Simulation summary

RuRhPt4Al6 (I4/mmm)
functional: DFT (LDA)
remark: doubtful: it includes the strain energy of another functional's geometry
ΔE_mix vs. P4/mmm RhPt₂Al₃ and P4/mmm RuPt₂Al₃: 0.225 meV/atom